Computed values

C15 Laves phase BaPd2 (Fd-3m)
functional: r2SCAN+rVV10
volumetric mass density: 9.23 g/cm3
ΔE vs. competing phases: -90 meV per atom
atomization energy per atom: 4.36 eV atom⁻¹
density of states at the Fermi level: 0.17 per eV per atom

RbLiN₂ (Pmmm, No. 47)
functional: r²SCAN
volumetric mass density: 2.48 g/cm3
ΔE vs. competing phases: 210 meV per atom
atomization energy per atom: 3.04 eV atom⁻¹
density of states at the Fermi level: 0.36 per eV per atom

CuC₅O₂N₂H₃Br (Pmc2₁, No. 26)
functional: r2SCAN+rVV10
volumetric mass density: 2.65 g/cm3
ΔE vs. competing phases: 249 meV per atom
atomization energy per atom: 5.00 eV atom⁻¹
density of states at the Fermi level: 0.12 per eV per atom

niobium digermanide (Cmcm, No. 63)
functional: r²SCAN
volumetric mass density: 7.86 g/cm3
ΔE vs. competing phases: 148 meV per atom
atomization energy per atom: 4.90 eV atom⁻¹
density of states at the Fermi level: 0.51 per eV per atom
experiment: NbGe2 (CrSi2 type, P6222): density 8.2 g/cm³ (x-ray density)

MgAs₂ (I4₁22, No. 98)
functional: r2SCAN+rVV10
volumetric mass density: 4.04 g/cm3
ΔE vs. competing phases: 48 meV per atom
atomization energy per atom: 3.06 eV atom⁻¹

PaTa₂B₃O₁₂ (Fddd, No. 70)
functional: r²SCAN
volumetric mass density: 7.92 g/cm3
ΔE vs. competing phases: 48 meV per atom
atomization energy per atom: 7.17 eV atom⁻¹

Li₂SrPbV₂O₈ (P-4, No. 81)
functional: r²SCAN
volumetric mass density: 4.63 g/cm3
ΔE vs. competing phases: 38 meV per atom
atomization energy per atom: 5.39 eV atom⁻¹

TiSb₂O₅ (C2/c, No. 15)
functional: r2SCAN+rVV10
volumetric mass density: 5.44 g/cm3
ΔE vs. competing phases: 67 meV per atom
atomization energy per atom: 5.20 eV atom⁻¹

Cs3WSbTe3 (Pnma)
functional: r2SCAN+rVV10
volumetric mass density: 5.03 g/cm3
ΔE vs. competing phases: 211 meV per atom
atomization energy per atom: 3.27 eV atom⁻¹

Ga₃Mo₄Se₁₀S (P321, No. 150)
functional: r2SCAN+rVV10
volumetric mass density: 5.88 g/cm3
ΔE vs. competing phases: 7 meV per atom
atomization energy per atom: 4.25 eV atom⁻¹

monazite-type lanthanum vanadate
functional: r2SCAN+U
volumetric mass density: 5.04 g/cm3
ΔE vs. competing phases: 10 meV per atom

TaO(AsO₄) (P4/n, No. 85)
functional: r²SCAN
volumetric mass density: 6.43 g/cm3
ΔE vs. competing phases: 15 meV per atom
atomization energy per atom: 5.79 eV atom⁻¹

CsAlS₂ (C2/c, No. 15)
functional: r²SCAN
volumetric mass density: 2.97 g/cm3
ΔE vs. competing phases: -79 meV per atom
atomization energy per atom: 4.10 eV atom⁻¹

Mg4V6N12Te (I-43m)
functional: r²SCAN
volumetric mass density: 3.25 g/cm3
ΔE vs. competing phases: 90 meV per atom
atomization energy per atom: 5.10 eV atom⁻¹

ScHfN₂ (P4/mmm, No. 123)
functional: r²SCAN
volumetric mass density: 9.16 g/cm3
ΔE vs. competing phases: -7 meV per atom
atomization energy per atom: 7.13 eV atom⁻¹
density of states at the Fermi level: 0.21 per eV per atom

Ruddlesden-Popper Sr2TiO4 (I4/mmm)
functional: r²SCAN
volumetric mass density: 5.01 g/cm3
ΔE vs. competing phases: -11 meV per atom
atomization energy per atom: 6.15 eV atom⁻¹
experiment: density 4.7 g/cm³

RbMoBr4 (P21/c)
functional: r²SCAN
volumetric mass density: 4.21 g/cm3
ΔE vs. competing phases: 28 meV per atom
atomization energy per atom: 3.16 eV atom⁻¹

KTlRe₂O₈ (P-1, No. 2)
functional: r²SCAN
volumetric mass density: 5.84 g/cm3
ΔE vs. competing phases: 1 meV per atom
atomization energy per atom: 5.25 eV atom⁻¹

W₅O₁₂F₂ (Cmmm, No. 65)
functional: r²SCAN
volumetric mass density: 7.21 g/cm3
ΔE vs. competing phases: 145 meV per atom
atomization energy per atom: 6.20 eV atom⁻¹
density of states at the Fermi level: 0.31 per eV per atom

MgSnN2 (R-3m)
functional: r2SCAN+rVV10
volumetric mass density: 6.39 g/cm3
ΔE vs. competing phases: 41 meV per atom
atomization energy per atom: 4.22 eV atom⁻¹

W₂MnB₂ (P4/mbm, No. 127)
functional: r²SCAN
volumetric mass density: 13.91 g/cm3
ΔE vs. competing phases: -56 meV per atom
atomization energy per atom: 6.74 eV atom⁻¹
density of states at the Fermi level: 0.32 per eV per atom

CaInSn (P6₃mc, No. 186)
functional: r²SCAN
volumetric mass density: 5.10 g/cm3
ΔE vs. competing phases: 77 meV per atom
atomization energy per atom: 3.08 eV atom⁻¹
density of states at the Fermi level: 0.21 per eV per atom

TlCuO (I4/m, No. 87)
functional: r2SCAN+U
volumetric mass density: 7.83 g/cm3
ΔE vs. competing phases: 17 meV per atom

Ag₂Pd₃O₉ (Cmmm, No. 65)
functional: r²SCAN
volumetric mass density: 6.61 g/cm3
ΔE vs. competing phases: 151 meV per atom
atomization energy per atom: 3.34 eV atom⁻¹
density of states at the Fermi level: 0.34 per eV per atom